Calculations on the aqueous cleavage of the Si-N bond of SiF3-N(SiH3)2 (a cluster model of silicon nitride) by water (3 further explicit waters, in pure water, associative path) with ωB97M-V/C-PCM//B3LYP-D4 (remark: this method missed its lab check; ωB97M-V's Si-N barriers are far below those from measured etch rates) yield a Gibbs energy of activation at 25 °C taken as the largest increase from the reactants or any preceding minimum of 42.5 kJ mol⁻¹ and a per-bond log10 TST rate (rate in s⁻¹) in water alone at T = 25 °C of 5.4.

With transition-state theory on RPBE//r²SCAN+rVV10, we obtain for the etch step (*N)3Si(NH2) + HF(g) → (*N)3SiF + NH3(g) (HF replacing NH2) on amorphous Si$_3$N$_4$ with NH$_2$ and NH surface densities of 4.3 and 4.3 nm⁻² (Si site with initial Si-N bond lengths of 1.73, 1.73, 1.79 and 1.79 Å, cleavage of the 1.73 Å bond, 1.16 nm² surface cell) (remark: r2SCAN+rVV10 missed its lab check on barriers; its edge-sharing tetrahedra may be unusually reactive; one patch of a glass that a learned potential made; one site of one small amorphous model; the surface is metastable, as it has a lower form) a common logarithm of the rate in s⁻¹ per empty site for crossing the barrier from the gas at 1 Torr and 250 °C of -3.0, a common logarithm of the rate in s⁻¹ per empty site for crossing the barrier from the gas at 1 Torr and 600 °C of -0.9, a log10(k/s⁻¹) for barrier crossing from the adsorbed state at 25 °C of -7.2, a log10(k/s⁻¹) for barrier crossing from the adsorbed state at 250 °C of 1.2 and a log10(k/s⁻¹) for barrier crossing from the adsorbed state at 600 °C of 5.6.

With rev-vdW-DF2//r²SCAN+rVV10, we obtain for SiMe3Cl adsorbed on hydroxylated monoclinic HfO2(-111), with 2.3 terminal OH and 2.3 bridging OH per nm² (0.76 intact molecules per nm²) (remark: not checked against measurements; at best metastable, as a reacted form is lower in r2SCAN+rVV10) an E$_{ad}$ (negative values indicate attraction to the surface) of -0.68 eV.

Calculations on an O atom (bonded to 2 In and 2 Zn; 3.85 Å from the defect) at interstitial H (charge -1; as H on metal; nearest metals Ga at 1.6 Å, In at 2.9 Å, Zn at 2.9 Å, In at 3.1 Å and Zn at 3.1 Å) in low-density a-InGaZnO$_4$ model with ρ = 4.75 g·cm⁻³ with r2SCAN (remark: such values missed their lab check; a learned potential made the glass; the structure isn't a minimum in HSE06; usually not the lowest form at this charge; includes a lasting rearrangement of the glass) yield a NQCC C_Q for ¹⁷O of -3.01 MHz and a η (EFG) of 0.47.

With optB88-vdW//rev-vdW-DF2, we obtain for the splitting of surface-bound N$_2$H$_4$ into 2 surface-bound NH$_2$ fragments on the (110) face of molybdenum already carrying 1.7 (CH$_3$)$_3$CN per square nanometer (slab cell with a surface area of 1.75 nm²) (remark: the same calculation in rev-vdW-DF2 missed its lab check on clean surfaces' barriers; the clean surface's cell may differ in width) a difference in gas-referenced transition-state energy between the covered and clean surfaces (covered − clean) of 0.03 eV.

Calculations on a gain peak (mostly the antisymmetric deformation of CH3 bonded to N) in the infrared difference spectrum (after less before, reacting groups only, field normal to the surface, 20 cm-1 line width) of the step O-H* + SiMe3(NMe2) → O-SiMe2(NMe2)* + CH4 on amorphous SiO$_2$ slab bearing 4.1 OH per square nanometer of surface (1.5 nm² per periodic cell) with r²SCAN+rVV10 (remark: not checked against measurements; one small patch, and a learned potential made the glass; noisy force constants; the product may have lower forms) yield an infrared intensity per cell of a single line as high as the gain peak of 7.3 km/mol.

Calculations on bis(cyclopentadienyl)ruthenium adsorbed on a full inhibitor layer of aniline (bound by aniline → C6H6N* + ½ H2; 5.4 per nm²), less one molecule per cell, on bare Cu(111) (1.48 nm² cell) with rev-vdW-DF2//r²SCAN+rVV10 (remark: not checked against measurements) yield a molecular adsorption energy, E(surface + molecule) − E(surface) − E(molecule) of -0.54 eV.

Calculations on perovskite SrTiO3 with 6 Y for Sr and 6 Al for Ti in 8 formula units (one quasi-random cell, stress-free, space group Pm) with r²SCAN+rVV10 (remark: not checked against measurements) yield a mean bond distance around Sr of 2.574 Å, a min. Sr bond length of 2.394 Å, an ECoN(Sr) of 8.8, a maximum atomic displacement of Sr relative to its ideal position of 0.21 Å, a mean bond distance around Y of 2.401 Å and a min. Y bond length of 2.259 Å.